In2Al2PNSb2 (space group P3m1) (1 + 1 superlattice) was studied in DFT (PBEsol), where its density equals 4.864 g/cm³, its mean distance to the nearest neighbour equals 2.327 Å, its lattice constant a equals 4.088 Å, its lattice constant c equals 13.50 Å, its mean distance from N to its nearest neighbour equals 1.863 Å and its mean distance from P to its nearest neighbour equals 2.366 Å.
Within DFT (PBEsol), Zn₂SeTe (space group P4̄m2) is found to have a density of 5.598 g/cm³, a mean distance to the nearest neighbour of 2.504 Å, a lattice constant a of 4.144 Å, a lattice constant c of 5.826 Å and a mean distance from Zn to its 4 nearest neighbours of 2.534 Å.
LuYO₃ (space group P3m1) was studied in DFT (PBE), where its density equals 7.833 g/cm³, its mean distance to the nearest neighbour equals 2.246 Å, its lattice constant a equals 3.618 Å, its lattice constant c equals 5.833 Å and its mean distance from Lu to its 7 nearest neighbours equals 2.342 Å.
Co₂Ir₂NiCu₃ (space group P1) (2/2 SL) was studied in DFT (PBE), where its density equals 12.58 g/cm³, its mean distance to the nearest neighbour equals 2.507 Å, its lattice constant a equals 4.504 Å, its lattice constant b equals 5.209 Å, its lattice constant c equals 8.590 Å and its mean distance from Co to its 12 nearest neighbours equals 2.571 Å.